hexagonal TaP (P$\bar{6}$m2, no. 187) by DFT-PBEsol -> average volume per atom 15.5 Å^3/atom
monoclinic BaPbSn$_{2}$S$_{4}$ (C2/m, no. 12), +0.5% (010) biaxial strain by DFT-PBEsol -> average volume per atom 26.7 Å^3/atom